Relaxed structures from a DFT study of Ir(acac)3 adsorbed on Ir(111) precovered with 15.5 Zn per nm²

They can include metastable forms and reference structures, such as a clean host or a free molecule. Learned potentials proposed many of the starting structures, and made any amorphous part.

A slab (C15H21Ir151O6Zn25), relaxed in rev-vdW-DF2 with the first 100 atoms held:
218
Lattice="13.643 0 0 -6.8215 11.8152 0 0 0 37.5" pbc="T T F"
Ir 1.364 0.788 6
Ir 4.093 0.788 6
Ir 6.821 0.788 6
Ir 9.55 0.788 6
Ir 12.279 0.788 6
Ir 0 3.151 6
Ir 2.729 3.151 6
Ir 5.457 3.151 6
Ir 8.186 3.151 6
Ir 10.914 3.151 6
Ir -1.364 5.514 6
Ir 1.364 5.514 6
Ir 4.093 5.514 6
Ir 6.822 5.514 6
Ir 9.55 5.514 6
Ir -2.729 7.877 6
Ir 0 7.877 6
Ir 2.729 7.877 6
Ir 5.457 7.877 6
Ir 8.186 7.877 6
Ir -4.093 10.24 6
Ir -1.364 10.24 6
Ir 1.364 10.24 6
Ir 4.093 10.24 6
Ir 6.822 10.24 6
Ir 0 0 8.228
Ir 2.729 0 8.228
Ir 5.457 0 8.228
Ir 8.186 0 8.228
Ir 10.914 0 8.228
Ir -1.364 2.363 8.228
Ir 1.364 2.363 8.228
Ir 4.093 2.363 8.228
Ir 6.822 2.363 8.228
Ir 9.55 2.363 8.228
Ir -2.729 4.726 8.228
Ir 0 4.726 8.228
Ir 2.729 4.726 8.228
Ir 5.457 4.726 8.228
Ir 8.186 4.726 8.228
Ir -4.093 7.089 8.228
Ir -1.364 7.089 8.228
Ir 1.364 7.089 8.228
Ir 4.093 7.089 8.228
Ir 6.821 7.089 8.228
Ir -5.457 9.452 8.228
Ir -2.729 9.452 8.228
Ir 0 9.452 8.228
Ir 2.729 9.452 8.228
Ir 5.457 9.452 8.228
Ir 0 1.575 10.456
Ir 2.729 1.575 10.456
Ir 5.457 1.575 10.456
Ir 8.186 1.575 10.456
Ir 10.914 1.575 10.456
Ir -1.364 3.938 10.456
Ir 1.364 3.938 10.456
Ir 4.093 3.938 10.456
Ir 6.822 3.938 10.456
Ir 9.55 3.938 10.456
Ir -2.729 6.301 10.456
Ir 0 6.301 10.456
Ir 2.729 6.301 10.456
Ir 5.457 6.301 10.456
Ir 8.186 6.301 10.456
Ir -4.093 8.665 10.456
Ir -1.364 8.665 10.456
Ir 1.364 8.665 10.456
Ir 4.093 8.665 10.456
Ir 6.821 8.665 10.456
Ir -5.457 11.027 10.456
Ir -2.729 11.027 10.456
Ir 0 11.027 10.456
Ir 2.729 11.027 10.456
Ir 5.457 11.027 10.456
Ir 1.364 0.788 12.684
Ir 4.093 0.788 12.684
Ir 6.821 0.788 12.684
Ir 9.55 0.788 12.684
Ir 12.279 0.788 12.684
Ir 0 3.151 12.684
Ir 2.729 3.151 12.684
Ir 5.457 3.151 12.684
Ir 8.186 3.151 12.684
Ir 10.914 3.151 12.684
Ir -1.364 5.514 12.684
Ir 1.364 5.514 12.684
Ir 4.093 5.514 12.684
Ir 6.822 5.514 12.684
Ir 9.55 5.514 12.684
Ir -2.729 7.877 12.684
Ir 0 7.877 12.684
Ir 2.729 7.877 12.684
Ir 5.457 7.877 12.684
Ir 8.186 7.877 12.684
Ir -4.093 10.24 12.684
Ir -1.364 10.24 12.684
Ir 1.364 10.24 12.684
Ir 4.093 10.24 12.684
Ir 6.822 10.24 12.684
Ir -1.36 2.361 14.902
Ir 1.369 2.361 14.901
Ir 4.097 2.361 14.901
Ir 6.826 2.361 14.902
Ir 9.555 2.361 14.902
Ir -2.724 4.724 14.902
Ir 0.005 4.723 14.901
Ir 2.733 4.723 14.901
Ir 5.462 4.723 14.902
Ir 8.19 4.724 14.901
Ir -4.089 7.086 14.902
Ir -1.36 7.086 14.901
Ir 1.369 7.087 14.902
Ir 4.097 7.086 14.902
Ir 6.826 7.086 14.902
Ir -5.453 9.45 14.902
Ir -2.725 9.45 14.901
Ir 0.004 9.45 14.901
Ir 2.733 9.449 14.902
Ir 5.462 9.449 14.9
Ir -6.817 11.813 14.901
Ir -4.089 11.813 14.902
Ir -1.36 11.813 14.902
Ir 1.369 11.813 14.902
Ir 4.097 11.813 14.902
Ir -0.001 1.576 17.122
Ir 2.726 1.577 17.123
Ir 5.455 1.577 17.122
Ir 8.184 1.576 17.123
Ir 10.912 1.576 17.124
Ir -1.366 3.94 17.122
Ir 1.362 3.939 17.122
Ir 4.091 3.939 17.124
Ir 6.82 3.939 17.124
Ir 9.548 3.94 17.122
Ir -2.73 6.303 17.124
Ir -0.002 6.302 17.121
Ir 2.727 6.302 17.122
Ir 5.455 6.303 17.123
Ir 8.184 6.302 17.124
Ir -4.095 8.665 17.123
Ir -1.367 8.665 17.12
Ir 1.362 8.666 17.124
Ir 4.092 8.666 17.122
Ir 6.819 8.666 17.124
Ir -5.459 11.028 17.124
Ir -2.731 11.029 17.122
Ir -0.001 11.028 17.124
Ir 2.726 11.028 17.125
Ir 5.455 11.027 17.122
Zn 1.366 0.787 19.313
Zn 4.093 0.788 19.308
Zn 6.823 0.787 19.311
Zn 9.549 0.785 19.313
Zn 12.282 0.784 19.3
Zn 0.001 3.15 19.31
Zn 5.459 3.149 19.313
Zn 8.188 3.149 19.313
Zn 2.729 3.151 19.312
Zn 10.914 3.153 19.305
Zn -1.362 5.513 19.314
Zn 1.365 5.512 19.309
Zn 4.094 5.513 19.311
Zn 6.823 5.513 19.312
Zn 9.551 5.513 19.312
Zn -2.726 7.877 19.313
Zn -0.001 7.873 19.306
Zn 2.732 7.878 19.301
Zn 5.458 7.876 19.312
Zn 8.187 7.876 19.312
Zn -4.092 10.239 19.311
Zn -1.363 10.236 19.3
Zn 1.365 10.239 19.323
Zn 4.093 10.239 19.315
Zn 6.822 10.239 19.313
H 11.809 1.011 22.139
H 1.596 7.16 22.42
H -1.788 10.241 22.378
H 5.481 0.15 22.535
H 3.252 7.828 22.49
H 0.025 8.835 22.502
H 10.908 2.407 22.755
C 11.654 1.647 23.028
C 2.332 7.648 23.07
C -1.402 11.003 23.067
C 0.576 9.449 23.214
H -1.035 2.13 23.273
C 1.823 8.949 23.628
C -0.05 10.641 23.618
H 2.599 6.973 23.896
H -2.114 11.136 23.896
O 9.892 0.492 24.054
C 11.136 0.8 24.157
O 0.419 11.503 24.449
O 2.621 9.498 24.474
H 13.037 0.763 25.098
C 12.013 0.403 25.181
Ir 2.138 11.191 25.442
C 4.906 11.411 26.291
O 8.596 1.1 26.408
O 3.766 10.892 26.583
O 1.135 10.017 26.728
H 6.946 11.555 27.018
H 7.251 3.172 27.291
H 6.134 9.987 27.311
C 5.994 11.077 27.277
C 7.885 1.138 27.478
C 0.517 10.503 27.745
H -0.923 8.931 27.947
C 7.715 2.522 28.046
C 7.286 0.04 28.119
H 8.702 2.949 28.277
H 5.689 11.396 28.284
C -0.196 9.467 28.574
H 0.531 8.723 28.933
H 6.713 0.266 29.018
H 7.1 2.524 28.953
H -0.715 9.909 29.432

A slab (C15H21Ir151O6Zn25), relaxed in rev-vdW-DF2 with the first 100 atoms held:
218
Lattice="13.643 0 0 -6.8215 11.8152 0 0 0 37.5" pbc="T T F"
Ir 1.364 0.788 6
Ir 4.093 0.788 6
Ir 6.821 0.788 6
Ir 9.55 0.788 6
Ir 12.279 0.788 6
Ir 0 3.151 6
Ir 2.729 3.151 6
Ir 5.457 3.151 6
Ir 8.186 3.151 6
Ir 10.914 3.151 6
Ir -1.364 5.514 6
Ir 1.364 5.514 6
Ir 4.093 5.514 6
Ir 6.822 5.514 6
Ir 9.55 5.514 6
Ir -2.729 7.877 6
Ir 0 7.877 6
Ir 2.729 7.877 6
Ir 5.457 7.877 6
Ir 8.186 7.877 6
Ir -4.093 10.24 6
Ir -1.364 10.24 6
Ir 1.364 10.24 6
Ir 4.093 10.24 6
Ir 6.822 10.24 6
Ir 0 0 8.228
Ir 2.729 0 8.228
Ir 5.457 0 8.228
Ir 8.186 0 8.228
Ir 10.914 0 8.228
Ir -1.364 2.363 8.228
Ir 1.364 2.363 8.228
Ir 4.093 2.363 8.228
Ir 6.822 2.363 8.228
Ir 9.55 2.363 8.228
Ir -2.729 4.726 8.228
Ir 0 4.726 8.228
Ir 2.729 4.726 8.228
Ir 5.457 4.726 8.228
Ir 8.186 4.726 8.228
Ir -4.093 7.089 8.228
Ir -1.364 7.089 8.228
Ir 1.364 7.089 8.228
Ir 4.093 7.089 8.228
Ir 6.821 7.089 8.228
Ir -5.457 9.452 8.228
Ir -2.729 9.452 8.228
Ir 0 9.452 8.228
Ir 2.729 9.452 8.228
Ir 5.457 9.452 8.228
Ir 0 1.575 10.456
Ir 2.729 1.575 10.456
Ir 5.457 1.575 10.456
Ir 8.186 1.575 10.456
Ir 10.914 1.575 10.456
Ir -1.364 3.938 10.456
Ir 1.364 3.938 10.456
Ir 4.093 3.938 10.456
Ir 6.822 3.938 10.456
Ir 9.55 3.938 10.456
Ir -2.729 6.301 10.456
Ir 0 6.301 10.456
Ir 2.729 6.301 10.456
Ir 5.457 6.301 10.456
Ir 8.186 6.301 10.456
Ir -4.093 8.665 10.456
Ir -1.364 8.665 10.456
Ir 1.364 8.665 10.456
Ir 4.093 8.665 10.456
Ir 6.821 8.665 10.456
Ir -5.457 11.027 10.456
Ir -2.729 11.027 10.456
Ir 0 11.027 10.456
Ir 2.729 11.027 10.456
Ir 5.457 11.027 10.456
Ir 1.364 0.788 12.684
Ir 4.093 0.788 12.684
Ir 6.821 0.788 12.684
Ir 9.55 0.788 12.684
Ir 12.279 0.788 12.684
Ir 0 3.151 12.684
Ir 2.729 3.151 12.684
Ir 5.457 3.151 12.684
Ir 8.186 3.151 12.684
Ir 10.914 3.151 12.684
Ir -1.364 5.514 12.684
Ir 1.364 5.514 12.684
Ir 4.093 5.514 12.684
Ir 6.822 5.514 12.684
Ir 9.55 5.514 12.684
Ir -2.729 7.877 12.684
Ir 0 7.877 12.684
Ir 2.729 7.877 12.684
Ir 5.457 7.877 12.684
Ir 8.186 7.877 12.684
Ir -4.093 10.24 12.684
Ir -1.364 10.24 12.684
Ir 1.364 10.24 12.684
Ir 4.093 10.24 12.684
Ir 6.822 10.24 12.684
Ir -1.36 2.36 14.902
Ir 1.369 2.361 14.902
Ir 4.097 2.36 14.901
Ir 6.826 2.36 14.901
Ir 9.555 2.361 14.902
Ir -2.724 4.723 14.901
Ir 0.005 4.723 14.901
Ir 2.733 4.723 14.901
Ir 5.462 4.723 14.902
Ir 8.19 4.724 14.901
Ir -4.088 7.087 14.901
Ir -1.36 7.086 14.902
Ir 1.369 7.086 14.902
Ir 4.097 7.086 14.902
Ir 6.826 7.086 14.901
Ir -5.452 9.45 14.901
Ir -2.724 9.45 14.901
Ir 0.004 9.45 14.902
Ir 2.733 9.45 14.901
Ir 5.461 9.449 14.901
Ir -6.817 11.813 14.902
Ir -4.089 11.813 14.901
Ir -1.36 11.813 14.902
Ir 1.369 11.813 14.902
Ir 4.097 11.813 14.902
Ir -0.001 1.576 17.122
Ir 2.727 1.576 17.124
Ir 5.456 1.577 17.123
Ir 8.184 1.576 17.123
Ir 10.912 1.576 17.123
Ir -1.366 3.94 17.122
Ir 1.363 3.939 17.123
Ir 4.091 3.939 17.122
Ir 6.82 3.939 17.123
Ir 9.548 3.94 17.122
Ir -2.731 6.302 17.124
Ir -0.002 6.302 17.123
Ir 2.726 6.303 17.123
Ir 5.456 6.302 17.123
Ir 8.184 6.302 17.122
Ir -4.095 8.665 17.123
Ir -1.366 8.665 17.122
Ir 1.363 8.665 17.123
Ir 4.09 8.666 17.124
Ir 6.821 8.666 17.121
Ir -5.459 11.028 17.124
Ir -2.731 11.029 17.121
Ir -0.001 11.029 17.124
Ir 2.727 11.028 17.125
Ir 5.455 11.027 17.123
Zn 1.366 0.787 19.313
Zn 4.095 0.787 19.312
Zn 6.823 0.787 19.312
Zn 9.55 0.785 19.312
Zn 12.283 0.783 19.303
Zn 2.73 3.149 19.312
Zn 8.188 3.148 19.313
Zn 0.002 3.15 19.309
Zn 5.459 3.15 19.312
Zn 10.914 3.153 19.302
Zn -1.362 5.513 19.313
Zn 1.367 5.513 19.314
Zn 4.093 5.51 19.307
Zn 6.824 5.511 19.308
Zn 9.551 5.513 19.313
Zn -2.727 7.875 19.311
Zn 0.003 7.874 19.308
Zn 2.729 7.876 19.315
Zn 5.459 7.88 19.297
Zn 8.188 7.876 19.311
Zn -4.091 10.239 19.313
Zn -1.366 10.24 19.299
Zn 1.369 10.239 19.313
Zn 4.095 10.24 19.321
Zn 6.824 10.239 19.315
H 11.049 2.021 22.094
H 5.656 7.609 22.073
H -0.455 9.553 22.087
H 4.348 6.613 22.732
H 12.568 1.424 22.781
H -0.732 11.13 22.842
C 11.622 1.923 23.033
C 5.26 7.162 23.002
C -0.668 10.052 23.048
H 11.822 2.93 23.418
H 6.015 6.467 23.39
H -1.633 9.685 23.419
O 3.818 8.852 23.754
O 1.525 10.451 23.774
O 4.057 11.637 23.764
C 10.839 1.085 24.006
C 4.936 8.258 23.98
C 0.455 9.777 24.01
C 10.129 1.715 25.041
H 6.758 7.956 25.022
C 5.852 8.56 25.002
C 0.273 8.829 25.031
Ir 3.141 10.309 24.965
H 10.201 2.802 25.075
H -0.701 8.343 25.061
C 9.338 1.117 26.034
C 1.192 8.434 26.014
C 5.741 9.543 25.996
O 2.378 8.901 26.18
O 4.746 10.338 26.173
O 2.322 11.671 26.194
H 7.67 9.017 26.84
H 8.839 3.041 26.905
H 1.5 6.513 26.907
H -0.215 7.021 26.873
H 7.256 10.756 26.901
H 7.542 1.81 26.97
C 8.627 1.975 27.046
C 0.815 7.368 27.01
C 6.856 9.735 26.99
H 0.937 7.759 28.03
H 6.46 9.631 28.011
H 8.929 1.674 28.06
